Calculated properties

We ran GGA-PBE on Cd2BiTaO6 [R-3] (under biaxial strain of -3% in the (0001) plane, other dimensions fixed) (remark: doubtful) and found that its harmonic mean of the directional hole effective masses is 0.641 m0 and its elastic strain energy is 33.34 meV/atom.

We ran GGA-PBE on NaSr3BiO6 [R-3c] (+1.2% strain applied along the [1-100] axis) (remark: doubtful) and found that its harmonic mean of the directional hole effective masses is 2.427 m0.

We ran r²SCAN+D3(BJ) on Se3Cl2 [P2_1/c] (-2.4% strain applied along the [100] axis) (remark: doubtful) and found that its harmonic mean of the directional hole effective masses is 2.662 m0.

We ran WC on Hf3GeO8 [P2/m] (at 3 GPa) and found that its harmonic mean of the directional hole effective masses is 1.792 m0.

When LiCaP [P-62m] is calculated with r²SCAN+rVV10, the harmonic mean of the directional hole effective masses is 0.353 m0.

We ran SCAN on Ge3Si3N8 [Pm] (biaxial ε∥ = +0.75%, (001) plane) and found that its harmonic mean of the directional hole effective masses is 1.215 m0.

When ZrSi2O6 [C222] (biaxial ε∥ = +1.2%, (001) plane) is calculated with LDA (remark: doubtful), the harmonic mean of the directional hole effective masses is 1.823 m0.

When Mg4Zn3O7 [R-3m] (biaxial ε∥ = -1.2%, (0001) plane) is calculated with r²SCAN, the harmonic mean of the directional hole effective masses is 1.275 m0, the elastic strain energy is 3.357 meV/atom and the average in-plane stress (tensile positive) is -4.817 GPa.

In experiments on unstrained SiC (3C, F-43m), the hole mass is 0.45 m_e. When 3C-silicon carbide [F-43m] (biaxial ε∥ = -1.5%, (111) plane) is calculated with GGA-PBEsol, the harmonic mean of the directional hole effective masses is 0.505 m0.

We ran PBEsol+D3(BJ) on Al4P2AsSb [Amm2] and found that its harmonic mean of the directional hole effective masses is 0.263 m0.

When Ce2ZrO6 [P-3m1] is calculated with GGA-PBE, the harmonic mean of the directional hole effective masses is 1.882 m0.

We ran revPBE+D3(BJ) on Mg5ZnO6 [C2/m] (biaxial ε∥ = +0.75%, (010) plane) (remark: doubtful) and found that its harmonic mean of the directional hole effective masses is 2.207 m0.

We ran GGA-PBEsol on Ga2NP [P-4m2] (remark: doubtful) and found that its harmonic mean of the directional hole effective masses is 0.172 m0.

When GaAl2P3 [P3m1] (biaxial ε∥ = -0.5%, (11-20) plane) is calculated with LDA, the harmonic mean of the directional hole effective masses is 0.275 m0.

When Ca4Al2TaNbO12 [I4/mmm] is calculated with LDA (remark: doubtful), the harmonic mean of the directional hole effective masses is 1.320 m0.

We ran GGA-PBE on high quartz (silica) (biaxial ε∥ = +1.6%, (11-20) plane) (remark: doubtful) and found that its harmonic mean of the directional hole effective masses is 2.886 m0 and its elastic strain energy is 4.477 meV/atom.

We ran PBE+D3(BJ) on CsCdF2I [Pmmm] (biaxial ε∥ = +1%, (001) plane) and found that its harmonic mean of the directional hole effective masses is 0.711 m0, its elastic strain energy is 1.057 meV/atom and its average in-plane stress (tensile positive) is 0.616 GPa.

When MgZnSSe [P3m1] (biaxial ε∥ = -1.2%, (0001) plane) is calculated with GLLB-SC, the harmonic mean of the directional hole effective masses is 0.402 m0.

When SrAg2ZrS4 [Cmm2] is calculated with GGA-PBE (remark: doubtful), the harmonic mean of the directional hole effective masses is 0.946 m0.

When Mg2CdZn3O6 [P3m1] is calculated with mBJ, the harmonic mean of the directional hole effective masses is 1.359 m0.

When ScSb3Se2Te4 [R3m] is calculated with PBE+D3(BJ) (remark: doubtful: the gap is so narrow that the bands may be inverted), the harmonic mean of the directional hole effective masses is 0.178 m0.

We ran LDA on β-MgCl2 [P-3m1] (+1% biaxial strain in the (0001) plane) and found that its harmonic mean of the directional hole effective masses is 1.020 m0, its elastic strain energy is 0.920 meV/atom and its average in-plane stress (tensile positive) is 0.885 GPa.

We ran GGA-PBEsol on H2Mg2SiO5 [Imm2] (biaxial ε∥ = -1%, (001) plane) and found that its harmonic mean of the directional hole effective masses is 5.851 m0, its elastic strain energy is 1.217 meV/atom and its average in-plane stress (tensile positive) is -1.490 GPa.

We ran AM05 on YScTa2O8 [P2] (biaxial ε∥ = +0.8%, (001) plane) and found that its harmonic mean of the directional hole effective masses is 2.371 m0, its elastic strain energy is 1.154 meV/atom and its average in-plane stress (tensile positive) is 1.916 GPa.